DFT results

Compound, Symmetry, Method, Formation enthalpy [eV per atom]
HNPb₂, "P-3m1, #164", r2SCAN, 0.55